Li₄NaNBr₂ (space group R-3m) / r2SCAN+D3(BJ)-ATM / energy of formation -1.2 eV per atom
tetragonal Al₃PdCe / PET-OMat-S (machine-learned potential) / energy of formation -0.7 eV per atom
Al₂Ni₂Sc (space group P4/nmm) / r2SCAN-L (remark: doubtful: it includes the strain energy of another functional's geometry) / energy of formation -0.5 eV per atom
InTi₃Mg₂ (space group Amm2) / GGA-PBEsol / energy of formation 0.1 eV per atom
HgZnSn₄Pb₂Se₈ (space group C2/m) / GGA-PBEsol / energy of formation -0.4 eV per atom
PdAg4Zn5 (space group P4/mmm) / GGA-PBEsol / energy of formation -0.2 eV per atom
ordered MoS₀.₅Se₁.₅ (space group Pm) / revTPSS (remark: doubtful: it includes the strain energy of another functional's geometry) / energy of formation -0.6 eV per atom
FeB-type zirconium monogermanide / PET-OMat-S (machine-learned potential) / energy of formation -0.8 eV per atom